Po (R-3m), (10-10) surface, 6.9 Å film
functional: TASK
DOS within ~0.2 eV of E_F: 0.387 states/eV per atom

ordered Hf0.5Zr2.5Ru2(110) (P4/mmm, no. 123), 4.6-Å-thick slab
functional: optB88-vdW
remark: doubtful
DOS within ~0.2 eV of E_F: 0.876 states/eV per atom

Ga3NAsSb(100) (Imm2, no. 44), 7.5-Å-thick slab
functional: DFT (PBEsol)
DOS within ~0.2 eV of E_F: 0.139 states/eV per atom

Pt8Ag(100) (I4/mmm, no. 139), 10.1-Å-thick slab
functional: r2SCAN meta-GGA
DOS within ~0.2 eV of E_F: 1.118 states/eV per atom

TaCo3(100) (I4/mmm, no. 139), 7.2-Å-thick slab
functional: DFT (PBEsol)
DOS within ~0.2 eV of E_F: 1.290 states/eV per atom
spin polarisation in the vicinity of the Fermi level: -38.05 %
maximum local spin moment: 1.538 μB

AuZnGe (F-43m, no. 216)
functional: r2SCAN meta-GGA
DOS within ~0.2 eV of E_F: 0.276 states/eV per atom
average Fermi velocity: 11.03 10⁵ m/s

ZrRh2(100) (Pnma, no. 62), 8.3-Å-thick slab
functional: HSE06 hybrid DFT
DOS within ~0.2 eV of E_F: 0.445 states/eV per atom

Mg2PtSn(110) (P4/mmm, no. 123), 6.6-Å-thick slab
functional: vdW-DF2
remark: doubtful
DOS within ~0.2 eV of E_F: 0.498 states/eV per atom